Computed values

Formula  Symmetry  Case  Method  Remark  Result
CuAgZn4In2Se8  Amm2  -  r²SCAN  -  volume 24.5 Å³ per atom
(11-20) KMgAs surface  P63mc  8.9 Å thin film  revTPSS  doubtful: it includes the strain energy of another functional's geometry  surface energy 0.29 J/m²
Co2NiSi6  P-3m1  germanium substituting for silicon (next to 4 Co), site fraction 1/24  SevenNet-l3i5 (machine-learned potential)  -  substitution energy 0.68 eV
ordered Ge1.5Si1.5N4  Imm2  neutral interstitial oxygen atom, 28-site supercell, all Δμ = 0 relative to the elemental phases  PBE+D3(BJ)  doubtful: it includes the strain energy of another functional's geometry  defect formation energy 1.72 eV
SnPbGe2Se4  Pm  -  LDA  -  energy of formation -0.33 eV per atom
(100) zirconium cobalt hydride surface  Cmcm  5.3 Å thin film  MACE-MPA-0 (machine-learned potential)  -  surface energy 1.71 J/m²
(11-20) AuCuSn2 surface  P-6m2  10.8 Å thin film  PBE  -  mean distance to the nearest neighbour 2.649 Å; distance between the film's outermost nuclei 8.685 Å; shortest distance between two atoms 2.463 Å
MoOSe  P213  -  PBEsol  -  volume 14.3 Å³ per atom